First-principles data

r²SCAN predicts that Ir5Mg2GeB2 (P4/mbm, no. 127) has a modulus of rigidity of 115 GPa and a tensile modulus of 298 GPa.
r²SCANh predicts that CaNiSi2O6 (C2/c) has a magnetization M of 0.00 Bohr magnetons per atom.
HSE06 gives scheelite-type LaAsO4 a magnetization M of 0.00 Bohr magnetons per atom.
r²SCAN+rVV10 gives ZrK4S4 (P42/nmc, no. 137) an atomic volume of 30.8 Å^3/atom.
r²SCAN+rVV10 gives interstitial Ag in HgCd4S5 (R3m) (remark: may include the filling of a band) a binding energy of an extra silver atom to the host lattice of -1.50 eV.
r²SCAN gives Al2CuAgS4 (I-42m, no. 121) an enthalpy of formation of -0.90 eV per atom.
r²SCAN+rVV10 predicts that Zr3NaTe6 (P-3m1, no. 164) has an atomic volume of 29.6 Å^3/atom.
r²SCAN predicts that the (001) InAg2Cs surface (Pmmn, no. 59) has a surface energy σ of 0.18 J/m².
r²SCAN+rVV10 gives Zn4CdTeSe4 (I-4m2, no. 119) a volumetric mass density of 5.51 g cm⁻³, a signed distance to the hull of all other phases (positive above) of 35 meV atom⁻¹ and a cohesive energy of 2.87 eV per atom.
r²SCAN predicts that the (110) ZrRaO3 surface (Pm-3m, no. 221) has a surface energy σ of 1.36 J/m².
PBEsol predicts that Cr5Si (P-3m1) has a bulk modulus K of 271 GPa.
r²SCAN gives the (103) Zr2YN3 surface (Immm, no. 71) an Ead (intact H2, r2SCAN) of -0.10 eV.
r²SCAN+rVV10 predicts that the (001) ZnCdTe2 surface (P-4m2, no. 115) has a surface energy σ of 0.47 J/m².
r²SCAN predicts that a neutral oxygen vacancy defect in ScKO2 (R-3m, no. 166) has a vacancy-induced change in total magnetic moment of 0.00 μB.
Experiment gives NbAs (tetragonal, I41md) a density of 7.93 g/cm³. r²SCAN predicts that NbAs (P-6m2, no. 187) has a volumetric mass density of 7.92 g cm⁻³, a signed distance to the hull of all other phases (positive above) of 6 meV atom⁻¹, a cohesive energy of 5.44 eV per atom and a DOS at the Fermi level of 0.18 per eV per atom.
r²SCAN+rVV10 predicts that K2Pb3I8 (C2/m) has an enthalpy of formation of -1.00 eV per atom.
r²SCAN predicts that GaAl3O6 (R-3) has a volumetric mass density of 4.66 g cm⁻³, a signed distance to the hull of all other phases (positive above) of 13 meV atom⁻¹ and a cohesive energy of 6.06 eV per atom.
r²SCAN gives Fe4Er3Ge4 (Immm, no. 71) (remark: 4f levels left out) a calculated Eg of 0.00 eV.
DD-RSH-CAM with spin-orbit coupling predicts that USb2O6 (C2/m, no. 12) has a calculated Eg of 3.46 eV.
r²SCANh predicts that Cu16Ga15AlTe16S16 (P1) has a calculated Eg of 1.65 eV.
G0W0 from r²SCAN predicts that Ca4GeN4 (P21/c, no. 14) (start: r²SCAN) has a smallest direct quasiparticle gap from G0W0 on top of r2SCAN of 2.69 eV and an Eg,dir − Eg (G0W0 on r2SCAN) of 0.00 eV.
r²SCAN+U predicts that V7RuBa24O40 (I-4m2, no. 119) has an atomic volume of 17.5 Å^3/atom.
r²SCAN+rVV10 gives AlAgTeSe (I212121, no. 24) a bulk modulus K of 53 GPa.
r²SCAN predicts that the (10-2) Al3Ag6Mg surface (P21/m, no. 11) has a surface energy σ of 1.02 J/m².